Calculated properties

Within r2SCAN meta-GGA, Al on one Mo site paired with F displaced from the center of a second, vacant Mo site in Mo (space group Im-3m) (108-site supercell, 1.91 Å apart, on lattice sites 3.15 Å apart, sharing 4 host neighbours, F beside 4 Mo) is found to have an excess relaxation volume of the pair over the two separated defects combined of 1.3 Å^3, a maximum displacement d_max of the host atoms of 0.11 Å, a QTAIM atomic charge q(Al) of 1.23 e, a minimum Al-Mo distance of 2.67 Å, an Al off-site displacement of 0.17 Å and a QTAIM atomic charge q(F) of -0.90 e.
Within r2SCAN meta-GGA, the Ru_Cu + B_i defect complex in Cu (space group Fm-3m) (108-site supercell, 1.91 Å apart, sharing 4 host neighbours, B beside 5 Cu) is found to have an excess relaxation volume of the pair over the two separated defects combined of 0.7 Å^3, a maximum displacement d_max of the host atoms of 0.18 Å, a QTAIM atomic charge q(Ru) of -0.33 e, a minimum Ru-Cu distance of 2.52 Å, a Ru off-site displacement of 0.11 Å and a QTAIM atomic charge q(B) of -0.09 e.
The Mn-H pair (Mn on Al's site and interstitial H) in Al (space group Fm-3m) (108-site supercell, 3.35 Å apart, sharing 2 host neighbours, H beside 4 Al) was studied in r2SCAN meta-GGA, where its excess relaxation volume of the pair over the two separated defects combined equals -0.3 Å^3, its maximum displacement d_max of the host atoms equals 0.13 Å, its QTAIM atomic charge q(Mn) equals -0.36 e, its minimum Mn-Al distance equals 2.76 Å, its Mn off-site displacement equals 0.00 Å and its QTAIM atomic charge q(H) equals -1.17 e.
Within r2SCAN meta-GGA, the aluminum–oxygen pair, where aluminum replaces silicon and oxygen is displaced from the center of a vacant nickel site, in NiSi (space group Pnma) (MnP type structure, 96-site supercell, 4.46 Å apart, on lattice sites 3.75 Å apart, sharing no host neighbours, O beside 3 Si) is found to have an excess relaxation volume of the pair over the two separated defects combined of -0.2 Å^3, a maximum displacement d_max of the host atoms of 0.31 Å, a QTAIM atomic charge q(Al) of 1.93 e, a minimum Al-Ni distance of 2.39 Å, an Al off-site displacement of 0.10 Å and a QTAIM atomic charge q(O) of -1.73 e.
Within r2SCAN meta-GGA, a pair of carbon and oxygen interstitials in CuAl2 (space group I4/mcm) (θ phase structure, 96-site supercell, 4.82 Å apart, sharing no host neighbours, C beside 4 Al, O beside 4 Al) is found to have an excess relaxation volume of the pair over the two separated defects combined of 0.2 Å^3, a maximum displacement d_max of the host atoms of 0.24 Å, a QTAIM atomic charge q(C) of -2.64 e, a minimum C-Al distance of 1.95 Å, a QTAIM atomic charge q(O) of -1.83 e and a minimum O-Al distance of 1.90 Å.
Within r2SCAN meta-GGA, the interstitial C-C pair in Rh (space group Fm-3m) (108-site supercell, 4.67 Å apart, sharing no host neighbours, each C beside 6 Rh) is found to have an excess relaxation volume of the pair over the two separated defects combined of -0.1 Å^3, a maximum displacement d_max of the host atoms of 0.11 Å, a QTAIM atomic charge q(C) of -0.55 e and a minimum C-Rh distance of 1.99 Å.
The N-O pair (both atoms off-center substitutionals on Ni sites) in NiAl (space group Pm-3m) (CsCl type structure, 108-site supercell, 2.43 Å apart, on lattice sites 2.86 Å apart, sharing 2 host neighbours, N beside 1 Ni and 4 Al, O beside 4 Al) was studied in r2SCAN meta-GGA, where its excess relaxation volume of the pair over the two separated defects combined equals -0.5 Å^3, its maximum displacement d_max of the host atoms equals 0.38 Å, its QTAIM atomic charge q(N) equals -2.21 e, its minimum N-Ni distance equals 1.86 Å, its N off-site displacement equals 1.39 Å and its QTAIM atomic charge q(O) equals -1.76 e.
Within r2SCAN meta-GGA, the Cu-C pair (Cu on Ir's site and interstitial C) in Ir (space group Fm-3m) (108-site supercell, 4.33 Å apart, sharing 1 host neighbour, C beside 6 Ir) is found to have an excess relaxation volume of the pair over the two separated defects combined of -0.1 Å^3, a maximum displacement d_max of the host atoms of 0.13 Å, a QTAIM atomic charge q(Cu) of 0.40 e, a minimum Cu-Ir distance of 2.65 Å, a Cu off-site displacement of 0.03 Å and a QTAIM atomic charge q(C) of -0.61 e.
The substitutional Al-Al pair on Ru sites in Ru (space group P6_3/mmc) (96-site supercell, 2.79 Å apart, on lattice sites 2.71 Å apart, sharing 4 host neighbours) was studied in r2SCAN meta-GGA, where its excess relaxation volume of the pair over the two separated defects combined equals 0.1 Å^3, its maximum displacement d_max of the host atoms equals 0.04 Å, its QTAIM atomic charge q(Al) equals 1.95 e, its minimum Al-Ru distance equals 2.65 Å and its Al off-site displacement equals 0.04 Å.